1. NaTl<sub>2</sub>SbCl<sub>6</sub> (space group P2<sub>1</sub>/c): r2SCAN+rVV10 V/N 28.1 Å³ per atom
2. AgCoF<sub>3</sub> (space group C2/m): r2SCAN+U conduction-band density-of-states effective mass 0.59 m₀, effective conduction band density of states (300 K) 1.1e+19 cm⁻³, CB1–CB2 separation within the CBM spin channel 1.94 eV, effective hole mass 3.5 m₀, m<sub>dh</sub>* 6.8 m₀, VB effective density of states at 300 K 4.5e+20 cm⁻³
3. FeNi<sub>2</sub>Ir (space group Pmmn): r2SCAN meta-GGA Ni–Ni nearest-neighbor distance 2.53 Å, minimum Fe–Ni interatomic distance 2.54 Å, minimum Ni–Ir interatomic distance 2.55 Å
4. SiO2 (space group Fd-3m): r2SCAN meta-GGA conduction-band density-of-states effective mass 0.61 m₀, effective conduction band density of states (300 K) 1.2e+19 cm⁻³, energy offset of the second conduction band from the first 3.54 eV, effective hole mass 1.8 m₀, m<sub>dh</sub>* 11 m₀, VB effective density of states at 300 K 9.2e+20 cm⁻³